Simulation summary

According to rev-vdW-DF2, AlH(CH3)2 adsorbed on Al-terminated γ-TiAl(110) precovered with 10.2 CH3 per nm² (1.37 nm² of surface per periodic cell) (remark: the surface itself rearranges; an adsorbed state may be short-lived; it may split as it lands; the layer has a lower arrangement that the search missed; may include a further rebuilding of the surface) has an Al-C bond length of the adsorbed species of 1.97 Å and an Al-H bond length of the adsorbed species of 1.61 Å. At the rev-vdW-DF2 level, Al(C2H5)3 adsorbed on Al/Ni-terminated NiAl(110) precovered with 2.4 dmap per nm² (1.64 nm² cell, dmap: 1-dimethylamino-2-propoxide) (remark: it may split as it lands; the layer has a lower arrangement that the search missed) shows an Al-C bond length of the adsorbed species of 1.98 Å and a C–C bond distance in the adsorbate of 1.54 Å.